When Mn2ScSi2 [I4/mmm] (on the lattice of ErMn2Si2) is calculated with DFT (r2SCAN), the magnetic moment is 0.95 μB per atom.
When 2H-VS2 [P63/mmc] is calculated with SCAN, the magnetic moment is 0.33 μB per atom.
We ran rev-vdW-DF2 on Cu2Sb-type AlMnGe and found that its magnetic moment is 0.59 μB per atom. When it is measured, the saturation moment per atom is 0.567 μB (Cu2Sb type, spontaneous moment).
When NbVF6 [I4/mmm] (+4.5% biaxial strain in the (001) plane) is calculated with WC, the magnetic moment is 0.00 μB per atom.
When InFe3 [Pm-3m] is calculated with DFT-PBEsol, the magnetic moment is 1.75 μB per atom.
We ran r2SCAN+rVV10 on CuAg2Fe [P4/mmm] and found that its magnetic moment is 0.76 μB per atom.
We ran r2SCAN+rVV10 on PbFeF6 [Fm-3m] and found that its magnetic moment is 0.52 μB per atom.
We ran r2SCAN+SOC on SnAl2Fe3 [P-3m1] and found that its magnetic moment is 1.00 μB per atom.
We ran AM05+U on ZrNiF6 [Fm-3m] (-1.5% biaxial strain in the (001) plane) and found that its magnetic moment is 0.25 μB per atom.
When NiCo4 [Immm] (+2.4% biaxial strain in the (100) plane) is calculated with DFT-PBEsol, the magnetic moment is 1.45 μB per atom.
When CdZn2CoMg2 [C2/m] is calculated with hybrid DFT (HSE06), the magnetic moment is 0.30 μB per atom.
We ran HSE12s on Ti2PdAu [Fm-3m] (on the lattice of Sc2PdAu) and found that its magnetic moment is 0.83 μB per atom.